At the ωB97X-D3(BJ) level, gaseous WCl4(OH)⁺ (singlet, cation of: tetrachloro(hydroxo)tungsten) shows a zero-point energy of 0.519 eV, a lowest harmonic wavenumber of 31 cm-1 and a highest harmonic wavenumber of 3834 cm-1.
According to r2SCAN+rVV10, a surface Al atom (bonded to 3 N, and to O of the adsorbate; 0.1 Å below the adsorbate-free surface's top heavy atom) beside intact adsorbed MeOH on bare AlN(10-10) (coverage 1.08 per nm²) (remark: at best metastable, as a reacted form is lower) has a shortest bond length Al-N of 1.80 Å, a longest bond length Al-N of 1.87 Å and a bond length Al-O (to the adsorbate) of 1.90 Å.